cubic Au3Sc3Sb4 (I-43d) by HSE06 hybrid DFT => calculated bandgap 0.8 eV
zinc-blende GaN, temperature: 300 by r2SCAN meta-GGA => κ_ph ∥ c (300 K, BTE, r2SCAN) 224.03 W/mK; vs measured: GaN (wurtzite, P63mc): thermal conductivity 225 W/(m K) (along c, low defect density, natural isotopes)
triclinic Sn2In6Cd2AsP9 (P1) by r2SCAN+rVV10 => r2SCAN Boltzmann-transport lattice thermal conductivity κ_l along the best-conducting direction at room temperature 20.95 W/mK
hexagonal TiPbRa2O6 (P63/mmc) by r2SCAN meta-GGA => net spin moment 0.0 Bohr magnetons per atom
SrRhAl4Si2 (P4/mmm) by r2SCAN meta-GGA => density 3.92 g/cm3, decomposition energy (negative if stable) 203 meV atom⁻¹, cohesive energy E_c 4.24 eV/atom, DOS at the Fermi level 0.31 per eV per atom
orthorhombic FeSbO4 (Cmmm) by r2SCAN+U => calculated bandgap 2.3 eV
orthorhombic Ge2ON2 (Cmc21) by GLLB-SC => calculated difference between the direct and fundamental band gaps (GLLB-SC) 0.08 eV
orthorhombic Al2O3 (Cmc21) by HSE06 hybrid DFT => calculated bandgap 6.0 eV; vs measured: Al2O3 (sapphire, R-3c): band gap 9.0 eV
triclinic Sm2Hg2W3O16S (P1) by r2SCAN+rVV10 (remark: 4f moments left out) => net spin moment 0.0 Bohr magnetons per atom
Al2SiO5 (Pmmn) by r2SCAN meta-GGA => net spin moment 0.0 Bohr magnetons per atom
orthorhombic TaBiO4 by r2SCANh => net spin moment 0.0 Bohr magnetons per atom
orthorhombic MoPb3O6(410) surface (Pnma) by r2SCAN meta-GGA => γ_surf 0.3 J m⁻²
Mn5Si3-type Zr5Si3 by linear response in r2SCAN => electron-phonon mass enhancement parameter λ 0.26
tetragonal Pd4Y5La3 (P4/mmm) by r2SCAN meta-GGA => formation energy per atom -0.6 eV/atom
orthorhombic Y3GeS2(010) surface (Immm) by r2SCAN meta-GGA => electron work function 2.8 eV
monoclinic SnGeO4 (P2/c) by r2SCAN meta-GGA => density 6.77 g/cm3, decomposition energy (negative if stable) 35 meV atom⁻¹, cohesive energy E_c 4.89 eV/atom